| compound | space group | method | V/N [Å³ per atom] |
|---|---|---|---|
| Ba10Y5Cu15O34 | P-1, No. 2 | r2SCAN meta-GGA | 13.6 |
| TlCdScTe3 | P2_1/m, No. 11 | r²SCAN+rVV10 | 31.9 |
| Sc6C3Se2 | C2/m, No. 12 | r2SCAN meta-GGA | 17.3 |
| RhAu2Zn | P4/mmm, No. 123 | r2SCAN meta-GGA | 15.5 |